First-principles data

We ran r²SCAN+rVV10 on a gain peak (mostly the antisymmetric C-H stretch of CH3 bonded to N; the higher in wavenumber of 2 such) in the infrared difference spectrum (after less before, reacting groups only, field normal to the surface, 20 cm-1 line width) of the step O-H* + O-Hf(NEtMe)3* → (O)2Hf(NEtMe)2* + HNEtMe (earlier: Hf(NEtMe)4 binds at O-H and loses NEtMe as HNEtMe) on amorphous SiO2 slab bearing 4.1 OH per square nanometer of surface (supercell cross-section 1.5 nm²) (remark: such values missed their lab check in r2SCAN+rVV10; one small patch, and a learned potential made the glass; the product may have lower forms) and found that its harmonic wavenumber is 3033 cm-1. When randomly placed O atoms on N sites in TiN (Fm-3m) (5.8 per 100 lattice sites, or 12% of the N sites) is calculated with PBEsol, the density is 5.50 g/cm³ and the volume change from the perfect crystal with as many sites (uncertain by 0.5 points or more) is 0.5 %. We ran ωB97M-V/SMD//B3LYP-D4 on the aqueous cleavage of the Si-Si bond of Si(OSiH3)(SiH3)2-SiH3 (a cluster model of silicon under its native oxide) by water (pure water, 3 explicit water molecules added, via the associative pathway) (remark: this method missed its lab check) and found that its Gibbs energy of the reactant complex relative to the separated reactants (25 °C) is 25.3 kJ/mol, its Gibbs energy of the first transition state relative to the separated reactants (Si-O forms and 2 H transfers, 25 °C) is 98.1 kJ/mol, its Gibbs energy of the first intermediate relative to the separated reactants (adduct, 25 °C) is 97.9 kJ/mol, its Gibbs energy of the second transition state relative to the separated reactants (Si-Si breaks, 25 °C) is 107.3 kJ/mol, its Gibbs energy of the second intermediate relative to the separated reactants (with the bond broken and a new group on the center, 25 °C) is 103.3 kJ/mol and its Gibbs energy of the product complex relative to the separated reactants (25 °C) is -70.9 kJ/mol. We ran r²SCAN with semicore states on a Zn atom (bonded to 5 O at 1.93 to 2.41 Å) in amorphous 5:1:6 indium-gallium-zinc oxide (pristine structure from quench run 4) (remark: such values missed their lab check; a learned potential made the glass) and found that its quadrupole coupling C_Q of ⁶⁷Zn is -18.2 MHz. When a C atom (bonded to H and 2 C, and to Cu of the surface; one of 3 alike) of intact adsorbed pyridine on bare Cu(100) (coverage 0.99 per nm²) is calculated with r²SCAN+rVV10, the bond length C-H is 1.08 Å, the shortest bond length C-C is 1.42 Å, the longest bond length C-C is 1.43 Å, the bond length C-Cu (to the surface) is 2.16 Å and the height above the adsorbate-free surface's top heavy atom is 2.2 Å. We ran PBE0-D3(BJ)/SMD//B3LYP-D4 on Si–O bond cleavage by aqueous HF2⁻ in the low-k organosilicate cluster model Si(OSiH3)2(CH3)-OSiH3 (extra explicit waters: 3, etchant: 1 M, mechanism: associative) (remark: this method missed its lab check) and found that its Gibbs energy of the reactant complex relative to the separated reactants (25 °C) is 31.7 kJ/mol, its Gibbs energy of the first transition state relative to the separated reactants (Si-F forms, 25 °C) is 72.1 kJ/mol, its Gibbs energy of the intermediate relative to the separated reactants (adduct, 25 °C) is 62.2 kJ/mol, its Gibbs energy of the second transition state relative to the separated reactants (Si-O breaks and H transfer, 25 °C) is 71.2 kJ/mol and its Gibbs energy of the product complex relative to the separated reactants (25 °C) is 38.7 kJ/mol. We ran rev-vdW-DF2 on Mo(C2H5)F2 adsorbed on Mo(110) and found that its C-C bond length within the adsorbate is 1.53 Å and its longest Mo-F bond length within the adsorbate is 2.13 Å. We ran LDA on Sn-doped m-ZrO2 (P21/c), 12.5 cat% Sn (unstressed, disorder represented by a single Zr28Sn4O64 quasirandom cell) (remark: not checked against measurements) and found that its mean optical permittivity is 5.25. We ran rev-vdW-DF2 on the reaction Ru(C2H5)F4* → RuF4* + C2H5* on Al-terminated RuAl(100) (remark: this method missed its lab check; only an estimate, as no saddle converged) and found that its activation barrier from the adsorbed reactant is 1.77 eV. We ran LAK on r²SCAN geometries on a Zn atom (bonded to 4 O; 3.19 Å from the defect) at an O vacancy holding one H (charge -1; as H on metal; the missing O was bonded to 1 In, 1 Ga and 1 Zn; nearest metals Zn at 1.8 Å, In at 2.3 Å, Ga at 2.8 Å, Zn at 3.2 Å and Ga at 3.5 Å) in amorphous In-Ga-Zn oxide (In:Ga:Zn = 1:3:2) (remark: such values missed their lab check; a learned potential made the glass; metals trap two of the electrons, and in HSE06 such forms are almost never as stable as charge +1; includes a lasting rearrangement of the glass) and found that its quadrupole coupling C_Q of ⁶⁷Zn is 17.4 MHz. We ran transition-state theory on PBE0-D3(BJ) on the gas-phase reaction Ta(OMe)5 + NH3 → Ta(NH2)(OMe)4 + MeOH (remark: not checked against measurements; the saddle lies below the separated products; the barrier from the reactants' complex may be much higher) and found that its log10 of the rate per molecule in s⁻¹ under 100 Pa of the co-reactant (200 °C) is 0.4, its log10 of the rate per molecule in s⁻¹ under 100 Pa of the co-reactant (300 °C) is 0.6 and its log10 of the rate per molecule in s⁻¹ under 100 Pa of the co-reactant (400 °C) is 0.8. We ran PBEsol on perovskite SrTiO3 ((110) film at +0.5% biaxial strain, space group Cc, pseudocubic axes a ≤ b) (remark: not checked against measurements) and found that its lattice constant a is 3.895 Å, its lattice constant b is 3.895 Å, its lattice constant c is 3.912 Å, its volume per formula unit is 59.36 Å³, its mean bond angle at the anions that join octahedra is 170.1 degrees and its largest deviation of a cell angle from 90° is 0.5 degrees.